DFT results

We ran r²SCAN, of the electrons alone, at long wavelengths on NaMgSb (space group P4/nmm) and found that its refractive index is 2.766 and its birefringence is 0.285. We ran r²SCAN, of the electrons alone, at long wavelengths on Sr(IO3)2 (space group P21) and found that its refractive index is 1.875 and its birefringence is 0.184. We ran r²SCAN, of the electrons alone, at long wavelengths on Ca2ScAsO6 (space group C2/m) and found that its refractive index is 2.000 and its birefringence is 0.014. When HfZrO4 (space group P21) is calculated with r²SCAN, of the electrons alone, at long wavelengths, the refractive index is 2.207 and the birefringence is 0.059. When Ge3SeS2 (space group Pnma) is calculated with r²SCAN, of the electrons alone, at long wavelengths, the refractive index is 3.147 and the birefringence is 0.177. When NaAlSiS4 (space group I-4) is calculated with r²SCAN, of the electrons alone, at long wavelengths, the refractive index is 1.987 and the birefringence is 0.014. When CoP2 (cobalt diphosphide) (space group P2_1/c) is calculated with r²SCAN, of the electrons alone, at long wavelengths, the refractive index is 4.598 and the birefringence is 0.216. When LiTlO2 (space group R-3m) is calculated with r²SCAN, of the electrons alone, the refractive index is 2.243 and the birefringence is 0.292. When LiZn4P3 (space group R3m) is calculated with r²SCAN, of the electrons alone, at long wavelengths, the refractive index is 3.373 and the birefringence is 0.049. We ran r²SCAN, of the electrons alone, at long wavelengths on LiSrBr3 (space group P6_3/mmc) and found that its refractive index is 1.684 and its birefringence is 0.004. We ran r²SCAN, of the electrons alone, at long wavelengths on SrBiO3 (space group R3) and found that its refractive index is 2.656 and its birefringence is 0.059. We ran r²SCAN, of the electrons alone, at long wavelengths on NdVO4 (neodymium vanadate) (space group I4_1/amd) and found that its refractive index is 1.977 and its birefringence is 0.202. We ran r²SCAN, of the electrons alone, at long wavelengths on TlPaO4 (space group R-3m) and found that its refractive index is 2.536 and its birefringence is 0.098. When tetragonal calcium metasilicate perovskite (space group I4/mcm) is calculated with r²SCAN, of the electrons alone, at long wavelengths, the refractive index is 1.885 and the birefringence is 0.007. Experimentally, CaSiO3 (wollastonite, P-1) has a size of the birefringence of 0.014 (at 589 nm, gamma minus alpha). Experimentally, CaSiO3 (β, wollastonite, P-1) has a refractive index of 1.61. When Tb2Cd3Si3O12 (space group Ia-3d) is calculated with PBEsol, of the electrons alone, at long wavelengths, the refractive index is 1.998 and the birefringence is 0.000. When Sc2Cr3O12 (scandium chromate) (space group P2_13) is calculated with r²SCAN, of the electrons alone, at long wavelengths, the refractive index is 1.859 and the birefringence is 0.000.